Relaxed structures from a DFT study of the hcp Ru(0001) / 3.5 H atoms per nm² / hcp Ru(0001) junction

They can include metastable forms and reference structures, such as a clean host or a free molecule. Learned potentials proposed many of the starting structures, and made any amorphous part.

The stack (H2Ru90), relaxed in r2SCAN under constraints:
92
Lattice="8.113 0 0 -4.0565 7.0261 0 0 0 33" pbc="T T F"
Ru 0 1.561 6.5
Ru 2.704 1.561 6.5
Ru 5.409 1.561 6.5
Ru -1.352 3.903 6.5
Ru 1.352 3.903 6.5
Ru 4.057 3.903 6.5
Ru -2.704 6.245 6.5
Ru 0 6.245 6.5
Ru 2.704 6.245 6.5
Ru 0 0 8.631
Ru 2.704 0 8.631
Ru 5.409 0 8.631
Ru -1.352 2.342 8.631
Ru 1.352 2.342 8.631
Ru 4.057 2.342 8.631
Ru -2.704 4.684 8.631
Ru 0 4.684 8.631
Ru 2.704 4.684 8.631
Ru 0 1.556 10.748
Ru 2.707 1.559 10.748
Ru 5.406 1.559 10.748
Ru -1.357 3.906 10.748
Ru 1.357 3.906 10.748
Ru 4.056 3.905 10.748
Ru -2.706 6.244 10.749
Ru 0 6.248 10.748
Ru 2.706 6.244 10.749
Ru 2.705 0 12.9
Ru 5.408 0 12.9
Ru 1.378 2.327 12.876
Ru 4.056 2.342 12.9
Ru 6.734 2.327 12.876
Ru 0 4.714 12.877
Ru 2.711 4.688 12.898
Ru 5.401 4.688 12.898
Ru 4.056 7.018 12.898
H 0 3.124 13.958
Ru 2.713 1.554 15.041
Ru 5.399 1.554 15.041
Ru 4.056 3.904 15.04
Ru -2.706 6.244 15.039
Ru 2.706 6.244 15.039
Ru 0 6.255 15.04
Ru 0 1.526 15.059
Ru -1.382 3.919 15.059
Ru 1.382 3.919 15.059
Ru 2.705 0.003 17.173
Ru 5.407 0.003 17.173
Ru 1.381 2.328 17.153
Ru 4.056 2.344 17.173
Ru 6.731 2.328 17.153
Ru 0 4.721 17.153
Ru 2.713 4.693 17.171
Ru 5.399 4.693 17.171
Ru 4.056 7.019 17.172
H -0.001 3.124 18.254
Ru -0.001 1.533 19.335
Ru 2.711 1.559 19.314
Ru 5.401 1.559 19.314
Ru -1.379 3.921 19.336
Ru 1.378 3.921 19.336
Ru 4.056 3.906 19.312
Ru -2.706 6.247 19.312
Ru 2.705 6.247 19.312
Ru -0.001 6.255 19.314
Ru 2.705 0.003 21.464
Ru 5.406 0.003 21.464
Ru 8.112 0 21.465
Ru 1.356 2.342 21.465
Ru 4.056 2.343 21.464
Ru 6.755 2.342 21.465
Ru -0.001 4.692 21.464
Ru 2.707 4.688 21.465
Ru 5.405 4.688 21.465
Ru -0.001 1.563 23.582
Ru 2.704 1.563 23.582
Ru 5.408 1.563 23.582
Ru -1.353 3.905 23.582
Ru 1.351 3.905 23.582
Ru 4.056 3.905 23.582
Ru -2.705 6.247 23.582
Ru -0.001 6.247 23.582
Ru 2.704 6.247 23.582
Ru -0.001 0.002 25.713
Ru 2.704 0.002 25.713
Ru 5.408 0.002 25.713
Ru -1.353 2.344 25.713
Ru 1.351 2.344 25.713
Ru 4.056 2.344 25.713
Ru -2.705 4.686 25.713
Ru -0.001 4.686 25.713
Ru 2.704 4.686 25.713

The stack (H2Ru90), relaxed in r2SCAN under constraints:
92
Lattice="8.113 0 0 -4.0565 7.0261 0 0 0 33" pbc="T T F"
Ru 0 1.561 6.5
Ru 2.704 1.561 6.5
Ru 5.409 1.561 6.5
Ru -1.352 3.903 6.5
Ru 1.352 3.903 6.5
Ru 4.057 3.903 6.5
Ru -2.704 6.245 6.5
Ru 0 6.245 6.5
Ru 2.704 6.245 6.5
Ru 0 0 8.631
Ru 2.704 0 8.631
Ru 5.409 0 8.631
Ru -1.352 2.342 8.631
Ru 1.352 2.342 8.631
Ru 4.057 2.342 8.631
Ru -2.704 4.684 8.631
Ru 0 4.684 8.631
Ru 2.704 4.684 8.631
Ru 0 1.555 10.748
Ru 2.707 1.559 10.748
Ru 5.406 1.56 10.747
Ru -1.358 3.905 10.747
Ru 1.357 3.906 10.748
Ru 4.057 3.904 10.748
Ru -2.706 6.244 10.75
Ru 0 6.248 10.748
Ru 2.705 6.244 10.749
Ru 2.706 0 12.901
Ru 5.407 0.001 12.9
Ru 1.378 2.328 12.877
Ru 4.057 2.341 12.901
Ru 6.734 2.327 12.876
Ru 0 4.714 12.877
Ru 2.712 4.688 12.898
Ru 5.401 4.688 12.898
Ru 4.056 7.018 12.898
H 0 3.125 13.952
Ru 2.715 1.559 15.04
Ru 5.402 1.557 15.043
Ru 4.057 3.902 15.04
Ru -2.705 6.24 15.037
Ru 0.002 6.25 15.041
Ru 2.702 6.242 15.038
Ru -0.005 1.534 15.058
Ru -1.379 3.916 15.063
Ru 1.377 3.92 15.06
Ru -1.327 7.015 17.15
Ru 5.407 0.003 17.173
Ru 4.063 2.348 17.17
Ru 6.749 2.346 17.173
Ru 1.356 2.371 17.154
Ru 0 4.691 17.176
Ru 2.706 4.689 17.175
Ru 5.405 4.682 17.172
Ru 4.031 7.011 17.152
H 1.351 0.78 18.261
Ru -0.027 1.578 19.336
Ru 2.73 1.578 19.337
Ru 5.407 1.564 19.312
Ru -1.355 3.905 19.312
Ru 1.352 3.913 19.315
Ru 4.057 3.904 19.312
Ru -2.705 6.218 19.336
Ru 0.006 6.244 19.314
Ru 2.696 6.244 19.315
Ru 2.709 0 21.466
Ru 5.407 0.001 21.464
Ru 8.107 -0.001 21.465
Ru 1.351 2.35 21.465
Ru 4.058 2.345 21.466
Ru 6.757 2.346 21.465
Ru 0 4.687 21.463
Ru 2.702 4.687 21.463
Ru 5.408 4.684 21.465
Ru -0.001 1.563 23.582
Ru 2.703 1.563 23.582
Ru 5.408 1.563 23.582
Ru -1.353 3.905 23.582
Ru 1.351 3.905 23.582
Ru 4.055 3.905 23.582
Ru -2.705 6.247 23.582
Ru -0.001 6.247 23.582
Ru 2.703 6.247 23.582
Ru -0.001 0.002 25.713
Ru 2.703 0.002 25.713
Ru 5.408 0.002 25.713
Ru -1.353 2.344 25.713
Ru 1.351 2.344 25.713
Ru 4.055 2.344 25.713
Ru -2.705 4.686 25.713
Ru -0.001 4.686 25.713
Ru 2.703 4.686 25.713

The stack (H2Ru90), relaxed in r2SCAN under constraints:
92
Lattice="8.113 0 0 -4.0565 7.0261 0 0 0 33" pbc="T T F"
Ru 0 1.561 6.5
Ru 2.704 1.561 6.5
Ru 5.409 1.561 6.5
Ru -1.352 3.903 6.5
Ru 1.352 3.903 6.5
Ru 4.057 3.903 6.5
Ru -2.704 6.245 6.5
Ru 0 6.245 6.5
Ru 2.704 6.245 6.5
Ru 0 0 8.631
Ru 2.704 0 8.631
Ru 5.409 0 8.631
Ru -1.352 2.342 8.631
Ru 1.352 2.342 8.631
Ru 4.057 2.342 8.631
Ru -2.704 4.684 8.631
Ru 0 4.684 8.631
Ru 2.704 4.684 8.631
Ru 0.004 1.563 10.747
Ru 2.704 1.562 10.749
Ru 5.404 1.563 10.747
Ru -1.352 3.905 10.748
Ru 1.353 3.902 10.75
Ru 4.055 3.902 10.75
Ru -2.702 6.243 10.748
Ru -0.003 6.243 10.748
Ru 2.704 6.24 10.747
Ru 2.704 -0.001 12.901
Ru 1.358 2.345 12.898
Ru 4.05 2.345 12.898
Ru -1.353 2.37 12.877
Ru -2.705 4.683 12.901
Ru -0.001 4.683 12.901
Ru 2.704 4.676 12.898
Ru -4.031 7.01 12.876
Ru 1.326 7.01 12.876
H 6.76 0.78 13.957
Ru 2.704 1.563 15.038
Ru -1.353 3.904 15.04
Ru 1.355 3.9 15.038
Ru 4.052 3.9 15.038
Ru -2.703 6.242 15.04
Ru -0.003 6.242 15.04
Ru 0.024 1.573 15.064
Ru 5.384 1.573 15.063
Ru 2.704 6.215 15.063
Ru 0.024 4.673 17.15
Ru 5.384 4.673 17.15
Ru 2.704 0.03 17.15
Ru 5.41 0.004 17.174
Ru 8.11 0.004 17.174
Ru 1.355 2.346 17.175
Ru 4.052 2.346 17.175
Ru 6.76 2.342 17.173
Ru 2.704 4.682 17.176
H -1.353 5.465 18.256
Ru -0.001 1.563 19.313
Ru 2.704 1.57 19.316
Ru 5.408 1.563 19.313
Ru -1.353 3.876 19.336
Ru 1.358 3.901 19.315
Ru 4.049 3.901 19.315
Ru 2.704 6.247 19.312
Ru -2.731 6.262 19.337
Ru 0.025 6.262 19.337
Ru 2.704 0.007 21.466
Ru 5.411 0.004 21.465
Ru 8.109 0.004 21.465
Ru 1.353 2.345 21.464
Ru 4.054 2.345 21.464
Ru 6.76 2.341 21.465
Ru 0.003 4.684 21.467
Ru 2.703 4.685 21.464
Ru 5.404 4.684 21.467
Ru -0.001 1.563 23.582
Ru 2.704 1.563 23.582
Ru 5.408 1.563 23.582
Ru -1.353 3.905 23.582
Ru 1.351 3.905 23.582
Ru 4.056 3.905 23.582
Ru -2.705 6.247 23.582
Ru -0.001 6.247 23.582
Ru 2.704 6.247 23.582
Ru -0.001 0.002 25.713
Ru 2.704 0.002 25.713
Ru 5.408 0.002 25.713
Ru -1.353 2.344 25.713
Ru 1.351 2.344 25.713
Ru 4.056 2.344 25.713
Ru -2.705 4.686 25.713
Ru -0.001 4.686 25.713
Ru 2.704 4.686 25.713

The stack (H2Ru90), relaxed in r2SCAN under constraints:
92
Lattice="8.113 0 0 -4.0565 7.0261 0 0 0 33" pbc="T T F"
Ru 0 1.561 6.5
Ru 2.704 1.561 6.5
Ru 5.409 1.561 6.5
Ru -1.352 3.903 6.5
Ru 1.352 3.903 6.5
Ru 4.057 3.903 6.5
Ru -2.704 6.245 6.5
Ru 0 6.245 6.5
Ru 2.704 6.245 6.5
Ru 0 0 8.631
Ru 2.704 0 8.631
Ru 5.409 0 8.631
Ru -1.352 2.342 8.631
Ru 1.352 2.342 8.631
Ru 4.057 2.342 8.631
Ru -2.704 4.684 8.631
Ru 0 4.684 8.631
Ru 2.704 4.684 8.631
Ru -0.001 1.56 10.751
Ru 2.704 1.56 10.751
Ru 5.41 1.561 10.751
Ru -1.352 3.903 10.751
Ru 1.352 3.903 10.751
Ru 4.057 3.903 10.751
Ru -2.705 6.245 10.751
Ru 0 6.245 10.751
Ru 2.705 6.245 10.752
Ru 8.111 0 12.897
Ru -1.349 2.343 12.894
Ru 1.344 2.342 12.891
Ru 4.061 2.345 12.891
Ru -2.703 4.687 12.894
Ru -0.003 4.683 12.892
Ru 2.705 4.691 12.894
Ru -1.357 7.02 12.891
Ru 1.358 7.025 12.893
Ru 2.678 1.545 14.995
Ru -0.006 1.557 15.039
Ru 5.442 1.571 15.015
Ru -1.352 3.902 15.041
Ru 1.326 3.916 15.018
Ru 4.082 3.925 15.015
Ru -2.71 6.24 15.039
Ru -0.001 6.215 15.019
Ru 2.711 6.248 15.037
H 4.055 0.784 16.107
H 2.706 3.121 16.107
Ru -0.001 0.002 17.174
Ru -1.346 2.347 17.176
Ru 1.319 2.334 17.2
Ru 4.082 2.359 17.221
Ru -2.699 4.691 17.176
Ru -0.007 4.683 17.178
Ru 2.704 4.715 17.197
Ru -1.378 7.005 17.2
Ru 1.378 7.014 17.197
Ru -0.003 1.561 19.321
Ru 2.699 1.559 19.325
Ru 5.416 1.562 19.325
Ru -1.351 3.904 19.319
Ru 1.346 3.906 19.322
Ru 4.061 3.91 19.325
Ru -2.706 6.243 19.322
Ru -0.002 6.24 19.322
Ru 2.706 6.247 19.323
Ru 0 0.001 21.465
Ru 2.704 0.001 21.465
Ru 5.408 0.001 21.465
Ru -1.352 2.344 21.465
Ru 1.351 2.343 21.465
Ru 4.056 2.344 21.465
Ru -2.704 4.686 21.464
Ru -0.001 4.685 21.464
Ru 2.704 4.686 21.465
Ru -0.001 1.562 23.585
Ru 2.704 1.562 23.585
Ru 5.408 1.562 23.585
Ru -1.353 3.904 23.585
Ru 1.352 3.904 23.585
Ru 4.056 3.904 23.585
Ru -2.705 6.246 23.585
Ru -0.001 6.246 23.585
Ru 2.704 6.246 23.585
Ru -0.001 0.001 25.716
Ru 2.704 0.001 25.716
Ru 5.408 0.001 25.716
Ru -1.353 2.343 25.716
Ru 1.352 2.343 25.716
Ru 4.056 2.343 25.716
Ru -2.705 4.685 25.716
Ru -0.001 4.685 25.716
Ru 2.704 4.685 25.716

The stack (H2Ru90), relaxed in r2SCAN under constraints:
92
Lattice="8.113 0 0 -4.0565 7.0261 0 0 0 33" pbc="T T F"
Ru 0 1.561 6.5
Ru 2.704 1.561 6.5
Ru 5.409 1.561 6.5
Ru -1.352 3.903 6.5
Ru 1.352 3.903 6.5
Ru 4.057 3.903 6.5
Ru -2.704 6.245 6.5
Ru 0 6.245 6.5
Ru 2.704 6.245 6.5
Ru 0 0 8.631
Ru 2.704 0 8.631
Ru 5.409 0 8.631
Ru -1.352 2.342 8.631
Ru 1.352 2.342 8.631
Ru 4.057 2.342 8.631
Ru -2.704 4.684 8.631
Ru 0 4.684 8.631
Ru 2.704 4.684 8.631
Ru -0.003 1.56 10.749
Ru 2.705 1.556 10.748
Ru 5.411 1.559 10.749
Ru 1.347 3.906 10.748
Ru 4.061 3.906 10.748
Ru 2.704 6.248 10.748
Ru -1.352 3.905 10.75
Ru -2.703 6.244 10.75
Ru -0.001 6.244 10.75
Ru 5.41 -0.001 12.902
Ru 1.326 2.331 12.875
Ru 4.085 2.329 12.875
Ru 6.758 2.343 12.899
Ru -2.697 4.685 12.897
Ru -0.005 4.688 12.899
Ru 2.703 4.714 12.877
Ru -1.347 7.015 12.895
Ru 4.051 7.024 12.899
H 2.701 3.13 13.957
Ru 2.734 1.544 15.045
Ru -0.033 1.571 15.025
Ru 5.415 1.557 15.049
Ru -1.353 3.902 15.046
Ru -2.703 6.216 15.022
Ru 0.006 6.24 15.043
Ru 2.698 6.247 15.047
Ru 1.326 3.925 15.067
Ru 4.082 3.915 15.069
H 1.345 0.781 16.116
Ru 5.41 0.002 17.178
Ru 4.067 2.346 17.184
Ru 6.754 2.348 17.181
Ru 1.349 2.372 17.205
Ru -2.702 4.681 17.182
Ru -0.003 4.689 17.181
Ru 2.704 4.692 17.181
Ru -1.326 7.011 17.204
Ru 4.029 7.014 17.202
Ru -0.005 1.565 19.321
Ru 2.709 1.565 19.321
Ru 5.409 1.563 19.318
Ru -1.354 3.903 19.319
Ru 1.351 3.909 19.32
Ru 4.058 3.904 19.318
Ru -2.705 6.242 19.321
Ru 0.003 6.245 19.321
Ru 2.701 6.245 19.321
Ru -0.001 0.002 21.465
Ru 2.704 0.002 21.464
Ru 5.408 0.002 21.465
Ru -1.353 2.344 21.465
Ru 1.352 2.345 21.463
Ru 4.057 2.344 21.463
Ru -2.705 4.686 21.463
Ru -0.001 4.686 21.464
Ru 2.704 4.686 21.463
Ru -0.001 1.563 23.583
Ru 2.704 1.563 23.583
Ru 5.408 1.563 23.583
Ru -1.353 3.905 23.583
Ru 1.352 3.905 23.583
Ru 4.056 3.905 23.583
Ru -2.705 6.247 23.583
Ru -0.001 6.247 23.583
Ru 2.704 6.247 23.583
Ru -0.001 0.001 25.714
Ru 2.704 0.001 25.714
Ru 5.408 0.001 25.714
Ru -1.353 2.343 25.714
Ru 1.352 2.343 25.714
Ru 4.056 2.343 25.714
Ru -2.705 4.685 25.714
Ru -0.001 4.685 25.714
Ru 2.704 4.685 25.714

The stack (H2Ru90), relaxed in r2SCAN under constraints:
92
Lattice="8.113 0 0 -4.0565 7.0261 0 0 0 33" pbc="T T F"
Ru 0 1.561 6.5
Ru 2.704 1.561 6.5
Ru 5.409 1.561 6.5
Ru -1.352 3.903 6.5
Ru 1.352 3.903 6.5
Ru 4.057 3.903 6.5
Ru -2.704 6.245 6.5
Ru 0 6.245 6.5
Ru 2.704 6.245 6.5
Ru 0 0 8.631
Ru 2.704 0 8.631
Ru 5.409 0 8.631
Ru -1.352 2.342 8.631
Ru 1.352 2.342 8.631
Ru 4.057 2.342 8.631
Ru -2.704 4.684 8.631
Ru 0 4.684 8.631
Ru 2.704 4.684 8.631
Ru 2.704 1.561 10.749
Ru 5.408 1.561 10.749
Ru 0 6.244 10.749
Ru 0 1.561 10.75
Ru -1.351 3.902 10.751
Ru 1.351 3.902 10.751
Ru 4.056 3.902 10.75
Ru -2.704 6.245 10.75
Ru 2.704 6.245 10.75
Ru 0 0.006 12.893
Ru 2.708 0.002 12.892
Ru 5.405 0.002 12.892
Ru -1.351 2.343 12.896
Ru 1.351 2.343 12.896
Ru 4.056 2.337 12.892
Ru -2.699 4.681 12.892
Ru 0 4.683 12.896
Ru 2.699 4.681 12.892
Ru 0 1.57 15.033
Ru 2.706 1.558 15.036
Ru 5.407 1.558 15.036
Ru -1.343 3.896 15.033
Ru 1.343 3.896 15.033
Ru 4.056 3.866 15.009
Ru 0 6.246 15.036
Ru -2.674 6.261 15.008
Ru 2.673 6.262 15.008
H 4.056 5.465 16.044
Ru 2.716 0.01 17.167
Ru 5.396 0.01 17.167
Ru 0 0.053 17.168
Ru -1.352 2.344 17.168
Ru 1.351 2.344 17.168
Ru 4.056 2.33 17.167
Ru -2.66 4.661 17.168
Ru 0 4.685 17.168
Ru 2.659 4.661 17.168
H 4.056 5.465 18.313
Ru -0.001 1.573 19.314
Ru 2.706 1.561 19.312
Ru 5.405 1.561 19.312
Ru -1.343 3.899 19.314
Ru 1.342 3.899 19.314
Ru 4.056 3.869 19.339
Ru -0.001 6.248 19.311
Ru -2.674 6.264 19.339
Ru 2.673 6.264 19.339
Ru -0.001 0.008 21.465
Ru 2.708 0.003 21.466
Ru 5.404 0.003 21.466
Ru -1.352 2.344 21.463
Ru 1.35 2.344 21.463
Ru 4.056 2.34 21.466
Ru -2.7 4.682 21.465
Ru -0.001 4.684 21.463
Ru 2.698 4.682 21.465
Ru -0.001 1.562 23.583
Ru 2.704 1.562 23.583
Ru 5.408 1.562 23.583
Ru -1.353 3.904 23.583
Ru 1.351 3.904 23.583
Ru 4.056 3.904 23.583
Ru -2.705 6.246 23.583
Ru -0.001 6.246 23.583
Ru 2.704 6.246 23.583
Ru -0.001 0.001 25.714
Ru 2.704 0.001 25.714
Ru 5.408 0.001 25.714
Ru -1.353 2.343 25.714
Ru 1.351 2.343 25.714
Ru 4.056 2.343 25.714
Ru -2.705 4.685 25.714
Ru -0.001 4.685 25.714
Ru 2.704 4.685 25.714

The stack (H2Ru90), relaxed in r2SCAN under constraints:
92
Lattice="8.113 0 0 -4.0565 7.0261 0 0 0 33" pbc="T T F"
Ru 0 1.561 6.5
Ru 2.704 1.561 6.5
Ru 5.409 1.561 6.5
Ru -1.352 3.903 6.5
Ru 1.352 3.903 6.5
Ru 4.057 3.903 6.5
Ru -2.704 6.245 6.5
Ru 0 6.245 6.5
Ru 2.704 6.245 6.5
Ru 0 0 8.631
Ru 2.704 0 8.631
Ru 5.409 0 8.631
Ru -1.352 2.342 8.631
Ru 1.352 2.342 8.631
Ru 4.057 2.342 8.631
Ru -2.704 4.684 8.631
Ru 0 4.684 8.631
Ru 2.704 4.684 8.631
Ru 1.353 3.903 10.75
Ru 4.056 3.903 10.75
Ru 2.704 6.244 10.75
Ru -0.001 1.561 10.752
Ru 2.705 1.56 10.754
Ru 5.409 1.561 10.753
Ru -1.352 3.902 10.752
Ru -2.704 6.245 10.753
Ru 0 6.246 10.754
Ru 2.705 0 12.9
Ru 5.415 0.002 12.89
Ru 1.352 2.345 12.887
Ru 4.062 2.347 12.89
Ru 6.756 2.339 12.896
Ru 0.003 4.682 12.888
Ru 2.707 4.686 12.892
Ru 5.403 4.678 12.889
Ru 4.048 7.024 12.889
Ru 0.004 1.529 15.022
Ru 2.712 1.643 15.009
Ru 5.398 1.554 15.044
Ru -1.378 3.923 15.021
Ru 1.368 3.911 15.024
Ru 4.066 3.896 15.05
Ru -2.783 6.199 15.013
Ru 0.076 6.21 15.01
Ru 2.703 6.256 15.05
H -1.357 7.022 15.552
H -0.01 3.118 16.118
Ru 5.412 0.003 17.189
Ru 1.376 2.335 17.213
Ru 4.057 2.348 17.188
Ru 6.733 2.33 17.204
Ru 0.002 4.712 17.212
Ru 2.709 4.691 17.189
Ru 5.398 4.687 17.191
Ru 4.05 7.021 17.191
Ru 2.703 0.003 17.281
Ru -0.004 1.559 19.33
Ru 2.705 1.572 19.34
Ru 5.407 1.562 19.331
Ru -1.358 3.905 19.331
Ru 1.354 3.907 19.333
Ru 4.056 3.905 19.33
Ru -2.718 6.24 19.338
Ru 0.009 6.244 19.34
Ru 2.704 6.247 19.33
Ru 2.702 0.002 21.48
Ru 5.409 0.002 21.476
Ru 8.11 0.002 21.476
Ru 1.349 2.345 21.476
Ru 4.056 2.345 21.476
Ru 6.759 2.344 21.477
Ru -0.001 4.685 21.476
Ru 2.703 4.686 21.475
Ru 5.406 4.685 21.476
Ru -0.002 1.562 23.597
Ru 2.703 1.562 23.597
Ru 5.407 1.562 23.597
Ru -1.354 3.904 23.597
Ru 1.35 3.904 23.597
Ru 4.055 3.904 23.597
Ru -2.706 6.246 23.597
Ru -0.002 6.246 23.597
Ru 2.703 6.246 23.597
Ru 2.703 0.001 25.728
Ru 5.407 0.001 25.728
Ru 8.111 0.001 25.728
Ru 1.35 2.343 25.728
Ru 4.055 2.343 25.728
Ru 6.759 2.343 25.728
Ru -0.002 4.685 25.728
Ru 2.703 4.685 25.728
Ru 5.407 4.685 25.728

The stack (H2Ru90), relaxed in r2SCAN under constraints:
92
Lattice="8.113 0 0 -4.0565 7.0261 0 0 0 33" pbc="T T F"
Ru 0 1.561 6.5
Ru 2.704 1.561 6.5
Ru 5.409 1.561 6.5
Ru -1.352 3.903 6.5
Ru 1.352 3.903 6.5
Ru 4.057 3.903 6.5
Ru -2.704 6.245 6.5
Ru 0 6.245 6.5
Ru 2.704 6.245 6.5
Ru 0 0 8.631
Ru 2.704 0 8.631
Ru 5.409 0 8.631
Ru -1.352 2.342 8.631
Ru 1.352 2.342 8.631
Ru 4.057 2.342 8.631
Ru -2.704 4.684 8.631
Ru 0 4.684 8.631
Ru 2.704 4.684 8.631
Ru 1.341 3.896 10.745
Ru 4.068 3.897 10.744
Ru 2.705 6.256 10.744
Ru 0.001 1.56 10.753
Ru 2.704 1.557 10.755
Ru 5.408 1.561 10.752
Ru -1.353 3.903 10.753
Ru -2.701 6.246 10.754
Ru -0.004 6.247 10.754
Ru 2.706 4.682 12.799
Ru 0.004 0.005 12.899
Ru 2.701 0.001 12.905
Ru 5.407 0.009 12.896
Ru 1.35 2.335 12.899
Ru 4.061 2.339 12.899
Ru 6.76 2.342 12.901
Ru -2.7 4.682 12.9
Ru -0.009 4.681 12.896
H 2.716 4.674 14.52
Ru 5.399 1.559 15.049
Ru -1.357 3.909 15.048
Ru -0.023 6.256 15.029
Ru 0.012 1.552 15.051
Ru 2.705 1.564 15.053
Ru 1.281 3.835 15.065
Ru 4.137 3.855 15.087
Ru -2.707 6.241 15.054
Ru 2.727 6.338 15.063
H 1.347 5.467 16.124
Ru 0.012 0.011 17.199
Ru 2.698 0.006 17.189
Ru 5.403 0.034 17.22
Ru -1.351 2.344 17.192
Ru 1.351 2.329 17.2
Ru 4.06 2.336 17.199
Ru -2.696 4.686 17.199
Ru -0.031 4.674 17.221
Ru 2.731 4.67 17.212
Ru 0.001 1.561 19.334
Ru 2.703 1.56 19.33
Ru 5.41 1.565 19.335
Ru -1.354 3.9 19.336
Ru 1.353 3.897 19.332
Ru 4.06 3.901 19.332
Ru -2.703 6.247 19.33
Ru -0.005 6.248 19.333
Ru 2.71 6.248 19.332
Ru 0.001 0 21.477
Ru 2.704 0.001 21.475
Ru 5.409 0.001 21.477
Ru -1.351 2.342 21.48
Ru 1.353 2.342 21.477
Ru 4.057 2.343 21.478
Ru -2.704 4.685 21.478
Ru 0 4.685 21.478
Ru 2.705 4.684 21.473
Ru 0 1.561 23.596
Ru 2.705 1.561 23.596
Ru 5.409 1.561 23.596
Ru -1.352 3.903 23.596
Ru 1.353 3.903 23.596
Ru 4.057 3.903 23.596
Ru -2.704 6.245 23.596
Ru 0 6.245 23.596
Ru 2.705 6.245 23.596
Ru 0 0 25.727
Ru 2.705 0 25.727
Ru 5.409 0 25.727
Ru -1.352 2.342 25.727
Ru 1.353 2.342 25.727
Ru 4.057 2.342 25.727
Ru -2.704 4.684 25.727
Ru 0 4.684 25.727
Ru 2.705 4.684 25.727

The stack (H2Ru90), relaxed in r2SCAN under constraints:
92
Lattice="8.113 0 0 -4.0565 7.0261 0 0 0 33" pbc="T T F"
Ru 0 1.561 6.5
Ru 2.704 1.561 6.5
Ru 5.409 1.561 6.5
Ru -1.352 3.903 6.5
Ru 1.352 3.903 6.5
Ru 4.057 3.903 6.5
Ru -2.704 6.245 6.5
Ru 0 6.245 6.5
Ru 2.704 6.245 6.5
Ru 0 0 8.631
Ru 2.704 0 8.631
Ru 5.409 0 8.631
Ru -1.352 2.342 8.631
Ru 1.352 2.342 8.631
Ru 4.057 2.342 8.631
Ru -2.704 4.684 8.631
Ru 0 4.684 8.631
Ru 2.704 4.684 8.631
Ru 0 1.561 10.75
Ru 2.704 1.561 10.75
Ru 5.409 1.56 10.753
Ru -1.352 3.903 10.754
Ru 1.352 3.903 10.75
Ru 4.056 3.903 10.754
Ru -2.704 6.244 10.753
Ru 0.001 6.245 10.752
Ru 2.703 6.245 10.752
Ru 2.715 0.004 12.887
Ru 8.102 0.004 12.887
Ru 1.352 2.347 12.892
Ru 4.056 2.336 12.889
Ru 6.761 2.336 12.889
Ru 0.009 4.686 12.89
Ru 2.695 4.686 12.89
Ru 5.408 4.679 12.896
Ru 1.352 7.025 12.898
Ru -0.036 1.565 15.026
Ru 2.74 1.565 15.026
Ru 5.408 1.567 15.046
Ru -1.277 3.861 15.012
Ru 1.352 3.923 15.048
Ru 3.981 3.861 15.012
Ru 0.003 6.239 15.044
Ru 2.701 6.239 15.044
Ru -2.705 6.301 14.982
H 5.408 4.674 15.565
H 1.352 0.796 16.143
Ru 5.408 0.003 17.18
Ru 4.06 2.346 17.192
Ru 6.757 2.346 17.192
Ru 1.352 2.378 17.212
Ru 0.005 4.688 17.19
Ru 2.699 4.688 17.19
Ru -1.325 7.018 17.213
Ru 4.028 7.018 17.213
Ru 5.408 4.68 17.29
Ru -0.006 1.566 19.334
Ru 2.709 1.566 19.334
Ru 5.408 1.562 19.328
Ru -1.343 3.899 19.341
Ru 1.352 3.911 19.334
Ru 4.046 3.899 19.34
Ru 0.005 6.248 19.331
Ru 2.698 6.248 19.331
Ru -2.705 6.255 19.343
Ru -0.003 0.004 21.478
Ru 2.706 0.004 21.478
Ru 5.408 0.003 21.478
Ru -1.353 2.344 21.478
Ru 1.351 2.345 21.477
Ru 4.056 2.344 21.478
Ru -2.705 4.686 21.482
Ru 0.001 4.688 21.478
Ru 2.702 4.688 21.478
Ru -0.001 1.563 23.598
Ru 2.704 1.563 23.598
Ru 5.408 1.563 23.598
Ru -1.353 3.905 23.598
Ru 1.351 3.905 23.598
Ru 4.056 3.905 23.598
Ru -2.705 6.247 23.598
Ru -0.001 6.247 23.598
Ru 2.704 6.247 23.598
Ru -0.001 0.002 25.729
Ru 2.704 0.002 25.729
Ru 5.408 0.002 25.729
Ru -1.353 2.344 25.729
Ru 1.351 2.344 25.729
Ru 4.056 2.344 25.729
Ru -2.705 4.686 25.729
Ru -0.001 4.686 25.729
Ru 2.704 4.686 25.729
